B1 Pd6 Zn2, (111) surface slab, thickness: approx. 9 Å, indexing: ordered cell, substitution: Pt for outermost Pd
functional: vdW-DF-cx
work function: 5.40 eV